Crystal & Space group & System & Method & Remark & Result \\
\hline
isolated system of one neutral potassium atom and one neutral rhodium atom & - & lowest-energy spin-unrestricted solution found & scalar-relativistic r²SCAN & - & ⟨S²⟩(R = 0.6 Å) 0.00; ⟨S²⟩(R = 0.7 Å) 0.00; ⟨S²⟩(R = 0.8 Å) 0.00; ⟨S²⟩(R = 0.9 Å) 0.00; ⟨S²⟩(R = 1 Å) 0.00; ⟨S²⟩(R = 1.1 Å) 0.00 \\
reaction 49/6 NiAl(s) + Ni(tmeda)Cl2(g) → 11/6 Ni5Al3(s) + 2/3 AlCl3(s) + 2 AlN(s) + 2 C(s) + 4 CH4(g) & - & tmeda: tetramethylethylenediamine & optB88-vdW//rev-vdW-DF2 & this method missed its lab check, putting depositions too far uphill & electronic energy of reaction -8.83 eV; reaction free energy ΔG(T = 200 °C, p_i = 1 bar for each gas) -10.91 eV; reaction free energy ΔG(T = 300 °C, p_i = 1 bar for each gas) -11.26 eV; reaction free energy ΔG(T = 400 °C, p_i = 1 bar for each gas) -11.60 eV \\
a-InGaZnO4 obtained at a quenching rate of 270 K ps⁻¹ & - & O atom (bonded to 2 In, 1 Ga and 1 Zn; 2.69 Å from the defect) at an O vacancy holding one H (charge +1; as H on metal; the missing O was bonded to 2 In and 1 Ga; nearest metals Ga at 1.5 Å, In at 2.2 Å, In at 2.7 Å, Ga at 3.5 Å and Ga at 3.6 Å) & LAK on r²SCAN geometries & such values missed their lab check; a learned potential made the glass & ¹⁷O quadrupolar coupling constant C_Q 3.86 MHz \\
amorphous SiO2 with 4.1×10¹⁴ OH/cm² & - & reaction [C4H9O3P]H* + MoOCl4 → [C4H9O3P]MoOCl3* + HCl at a full inhibitor layer of butylphosphonic acid (bound by BuPO3H2 + OH* → PC4H10O3* + H2O; 3.4 per nm²), less one molecule per cell,, supercell area of 1.45 nm² & optB88-vdW//r²SCAN+rVV10 & not checked against measurements; a chelated product may be lower; one patch of a glass that a learned potential made; the slab has a lower form & reaction energy from the separated reactants to the separated products 0.58 eV \\
hexagonal ZrNiAl intermetallic & #189 & r²SCAN geometry & r²SCAN + SOC & - & average carrier speed at the Fermi level 3.97 ×10⁵ m/s \\
orthorhombic hafnium dioxide & #29 & fluorine-vacancy pair (F_O–V_O), minimum-energy configuration at every charge state & DFT (r2SCAN) & not checked against measurements & ΔV_rel (q = -1, E_F = E_V) 0.9 Å³; relaxation volume ΔV_rel of the -1 charge state, Fermi energy at the conduction band edge -0.8 Å³; strain derivative of the defect formation energy, dE_f/dε, for biaxial tension in the (001) plane, q = -1, E_F at the VBM 3 meV/%; ∂E_form/∂ε for [100] uniaxial loading with free lateral relaxation, tensile strain positive, charge -1, Fermi energy at the VBM 25 meV/% \\
Co:Hf0.5Zr0.5O2 in the antipolar Pbca phase, 9.38 cation% Co, with compensating V_O on 4.69% of O sites & - & fully relaxed, single Zr15Hf14Co3O61 SQS & r²SCAN+rVV10 & not checked against measurements & total energy difference with respect to the polar Pca2_1 polymorph -11.0 meV per formula unit \\
a-InGaZnO (In:Ga:Zn = 2:1:1) & - & O atom (bonded to 3 In and 1 Zn at 1.97 to 2.26 Å), defect-free quenched configuration #2 & LAK on r²SCAN geometries & such values missed their lab check; a learned potential made the glass & ¹⁷O quadrupolar coupling constant C_Q -1.38 MHz \\